{"formula": "cubic BaTiS3", "sg": "No. 221", "xc": "TM", "E_form [eV per atom]": -1.80}
{"formula": "trigonal ZrTiSe2Te2", "sg": "No. 156", "xc": "TM", "remark": "doubtful: it includes the strain energy of another functional's geometry", "E_form [eV per atom]": -1.06}
{"formula": "TiZr8", "sg": "P6/mmm", "xc": "r2SCAN+SOC", "E_form [eV per atom]": 0.02}
{"formula": "1T-TaS2", "sg": "P-3m1", "xc": "RPA@r2SCAN", "E_form [eV per atom]": -1.21, "measured": "TaS2 (phase not stated): formation enthalpy -354 kJ/mol (298.15 K)"}
{"formula": "monoclinic WTiMo2O8", "sg": "No. 8", "xc": "PBEsol", "E_form [eV per atom]": -2.21}
{"formula": "cubic SrZrIrAl", "sg": "No. 216", "xc": "PBEsol", "E_form [eV per atom]": -0.21}
{"formula": "tetragonal Sr3HfTiO7", "sg": "No. 107", "xc": "PBEsol", "E_form [eV per atom]": -3.27}
{"formula": "orthorhombic GaAl6P2As5", "sg": "No. 44", "xc": "PBEsol", "E_form [eV per atom]": -0.45}
{"formula": "trigonal Ta3Cr3C2N4", "sg": "No. 156", "xc": "MS-B86bl", "E_form [eV per atom]": -0.39}
{"formula": "Hf3Sn", "sg": "Cmcm", "xc": "PET-MAD-S 1.6 (machine-learned potential)", "E_form [eV per atom]": -0.26}
{"formula": "rhombohedral Y3VCo8", "sg": "No. 160", "xc": "SevenNet-l3i5 (machine-learned potential)", "E_form [eV per atom]": -0.13}
{"formula": "orthorhombic RuBi2", "sg": "No. 58", "xc": "vdW-DF3-opt1", "E_form [eV per atom]": 0.12}
{"formula": "orthorhombic NiPtAgCuTi4", "sg": "No. 25", "xc": "PBEsol", "E_form [eV per atom]": -0.24}
{"formula": "Au7Ag2In2", "sg": "Immm", "xc": "r2SCAN", "E_form [eV per atom]": -0.13}
{"formula": "PdGe4", "sg": "Ccce", "xc": "LDA", "remark": "doubtful: it includes the strain energy of another functional's geometry", "E_form [eV per atom]": -0.08}
{"formula": "tetragonal ScSbTe", "sg": "No. 129", "xc": "r2SCAN", "E_form [eV per atom]": -0.98}
{"formula": "cubic BaSrHgSn", "sg": "No. 216", "xc": "PET-OMAD-S (machine-learned potential)", "E_form [eV per atom]": -0.66}
{"formula": "BaCaCd2Bi4", "sg": "Imma", "xc": "PET-OMAD-S (machine-learned potential)", "E_form [eV per atom]": -0.49}
{"formula": "monoclinic Ir4In3Pb3", "sg": "No. 10", "xc": "r2SCAN", "E_form [eV per atom]": 0.04}
{"formula": "tetragonal LaAu2Zn2", "sg": "No. 139", "xc": "PBEsol+D3(BJ)", "remark": "doubtful: it includes the strain energy of another functional's geometry", "E_form [eV per atom]": -0.49}
{"formula": "monoclinic Na2YScTe4", "sg": "No. 10", "xc": "HSE06", "E_form [eV per atom]": -1.47}
{"formula": "trigonal In5AlAs4Sb2", "sg": "No. 156", "xc": "r2SCAN", "E_form [eV per atom]": -0.33}
{"formula": "rhombohedral In2Ga3P4As", "sg": "No. 160", "xc": "PBEsol", "E_form [eV per atom]": -0.27}
{"formula": "Ru7Ir", "sg": "P4/mmm", "xc": "r2SCAN", "remark": "doubtful", "E_form [eV per atom]": 0.43}
{"formula": "rhombohedral CoPtAl2", "sg": "No. 146", "xc": "LDA", "remark": "doubtful: it includes the strain energy of another functional's geometry", "E_form [eV per atom]": -0.77}
{"formula": "MgBeHg4Se6", "sg": "P3m1", "xc": "LDA", "remark": "doubtful: it includes the strain energy of another functional's geometry", "E_form [eV per atom]": -0.41}
{"formula": "PbZn4S3Se2", "sg": "I-4m2", "xc": "PET-MAD-S 1.6 (machine-learned potential)", "E_form [eV per atom]": -0.81}
{"formula": "Al7P2AsSb4", "sg": "R3m", "xc": "PET-MAD-S 1.6 (machine-learned potential)", "E_form [eV per atom]": -0.38}
{"formula": "tetragonal MnCu14Sn", "sg": "No. 123", "xc": "HSE06", "remark": "doubtful: it includes the strain energy of another functional's geometry", "E_form [eV per atom]": 0.00}
{"formula": "LiLaPt2Al2", "sg": "P-3m1", "xc": "HSE06", "E_form [eV per atom]": -1.08}
{"formula": "Rh7Zn", "sg": "Fm-3m", "xc": "BLYP", "E_form [eV per atom]": -0.09}
{"formula": "trigonal Pt5SSe8Te", "sg": "No. 156", "xc": "r2SCAN-L", "remark": "doubtful: it includes the strain energy of another functional's geometry", "E_form [eV per atom]": -0.38}